Calculated properties

Crystal  Space group  System  Method  Remark  Result
amorphous Ga-Zn oxide (Ga:Zn = 5:1)  -  O atom (bonded to 3 Ga at 1.86 to 1.98 Å), defect-free, quenched sample 4  r2SCAN  such values missed their lab check; a learned potential made the glass  ¹⁷O C_Q 6.10 MHz; η_Q 0.05
silicon carbodiimide nitride  Aea2  substitutional niobium impurity at the carbon site  HSE06  -  shortest Nb–N bond length, q = +2 1.75 Å; off-center displacement of Nb (charge state +2) 1.99 Å; shortest Nb–N bond length, q = +1 1.77 Å; off-center displacement of Nb (charge state +1) 1.19 Å; shortest Nb–N bond length, q = -1 1.83 Å; off-center displacement of Nb (charge state -1) 1.22 Å
ordered Ga0.75Al0.25P  P-43m  substitutional bismuth impurity at the aluminum site, an ordered alloy  r2SCAN with HSE06 band edges  -  highest thermodynamically stable charge state 2 e; lowest stable charge state q 0.00 e
Cu_Ga-H complex near the a-SiO2/a-InGaZnO4 interface  -  2.8 Å into the amorphous InGaZnO4 from interface 1  r2SCAN  one site in one model; includes a wider rearrangement of the stack; not checked against measurements  ΔE_pass relative to H2 molecules, E_F at mid-gap of a-InGaZnO4 (negative = exothermic) -1.83 eV
gas-phase protolysis SiH(CH3)2(N(CH3)2) + H2 → SiH2(CH3)(N(CH3)2) + CH4  -  -  ωB97M-V//ωB97X-D3(BJ)  this method missed its lab check on activation energies  Δ‡H at 298 K (singlet PES, referenced to separated reactants) 271.1 kJ mol⁻¹
CoSi2  Fm-3m  Ga on Co's site  PBEsol on r2SCAN geometries  not checked against measurements  solution energy of Ga relative to bulk Ga and bulk Co 2.33 eV
clean m-HfO2(001)  -  surface Hf atom (bonded to 4 O, and to Cl of the adsorbate; 0.9 Å below the adsorbate-free surface's top heavy atom) beside intact adsorbed SiMe3Cl, coverage 0.95 per nm²  r2SCAN ΔSCF on r2SCAN+rVV10 geometries  its lab check passed, but had no case like this; the surface is metastable, as it has a lower form; its calibration, in a metal, may not carry over; at best metastable, as a reacted form is lower; a bond of the surface opens; less sure for a transition metal in a compound  Hf 4f7/2 BE (vs. E_vac of the adsorbate-free surface, one-point calibration to experiment) 22.38 eV
pristine Ir(111)  -  O atom (in CO; bonded to C) of the adsorbed product of the step Ni(CO)4 → Ni(CO)3* + CO*, coverage 0.98 per nm²  RPBE ΔSCF on r2SCAN+rVV10 geometries  not checked against measurements; the product may have lower forms  O 1s binding energy shift relative to O bonded to C in gas-phase Ni(CO)4 (work function of the adsorbate-free surface added) -2.68 eV
amorphous oxide with a metal composition of In:Ga:Zn = 1:3:6  -  O atom (bonded to 1 Ga and 2 Zn; 2.51 Å from the defect) at an O vacancy holding two H (charge 0; as two H on metals; the missing O was bonded to 2 Ga and 1 Zn; nearest metals Ga at 1.8 Å, Ga at 1.9 Å, Zn at 2.5 Å, Ga at 2.6 Å and Zn at 3.2 Å)  HSE06 on r2SCAN geometries  such values missed their lab check; a learned potential made the glass  ¹⁷O C_Q 4.33 MHz
HfO2:Ti (6.25 cat%) in the monoclinic P21/c phase  -  clamped to the polar phase's (001) plane at +2% biaxial strain, in its own lowest orientation, one quasi-random Hf30Ti2O64 cell  LDA  not checked against measurements  energy above the polar Pca2_1 film -84.7 meV per formula unit
trigonal yttrium oxyfluoride  -  substitutional silver impurity at the yttrium site  DD-RSH-CAM  less sure for a partly filled d or f shell; the host's gap may be too wide  (0/-) charge transition level above the VBM 2.62 eV; (0/-) charge transition level below the CBM 5.91 eV; (-/2-) charge transition level above the VBM 3.52 eV; (-/2-) charge transition level below the CBM 5.00 eV
Pb_i in a-SiN:H ([H] = 20 at.%)  -  charge +4, Fermi level at mid-gap, mean over cells' lowest sites  r2SCAN+rVV10 on r2SCAN geometries  not checked against measurements; the glass is a bond-switching model; the guest binds to a flaw of the glass in some cells  solution energy with bulk lead as the reference state 7.04 eV; solution energy with a gas-phase Pb atom as reference 3.94 eV
amorphous In-Ga-O with In:Ga = 1:1  -  O atom (bonded to 3 In and 1 Ga; 3.25 Å from the defect) at an O vacancy (charge 0; the missing O was bonded to 2 In and 2 Ga; nearest metals Ga at 1.3 Å, In at 1.9 Å, In at 2.2 Å, Ga at 2.6 Å and Ga at 3.6 Å)  HSE06 on r2SCAN geometries  such values missed their lab check; a learned potential made the glass; the sign means little, as η is near 1  ¹⁷O C_Q 2.58 MHz
ZB gallium arsenide  -  substitutional selenium impurity at the arsenic site complexed with a vacant gallium site, charge -1, spin 1/2, about Cs symmetry, nucleus: As with 4 Ga at 2.45 to 2.47 Å, 4.16 Å from the atom with the most spin, mean of 2 alike  r2SCAN on HSE06 geometries  probably depends on the cell's size  integrated spin magnetization in the atom's Voronoi volume 0.023 electrons
cleavage of the Si–O bond by HF in water for the SiF3-OSiH3 cluster model of SiO2  -  2 further explicit waters, etchant at 1 mol/L, associative path  DLPNO-CCSD(T)/CBS//B3LYP-D4 plus ωB97M-V/SMD solvation  this method missed its lab check  ΔG‡ at 25 °C (maximum rise in G from the reactants or any prior minimum) 58.5 kJ mol⁻¹; log10 of the per-bond transition state theory rate in s⁻¹ at 25 °C in 1 M etchant 2.5
ordered ZnSe0.25S0.75  P-43m  substitutional boron impurity at the zinc site, an ordered alloy  r2SCAN  -  shortest B–S bond length, q = -1 1.91 Å; off-center displacement of B (charge state -1) 1.16 Å